First-principles data

When Mo3WSe8 [Cm] is calculated with RPA@r2SCAN, the ΔE relative to the R3m configuration is -3.914 meV/atom.